Simulation summary

Task: estimate the a fit to the RPA's screening (on r2SCAN's bands) result for Cs2SbCl6 [No. 141].
Answer: inverse range of the dielectric screening 1.15 Å⁻¹

Task: estimate the r2SCAN+U result for Al2V3O6 [No. 12].
Answer: average volume per atom 9.6 Å3/atom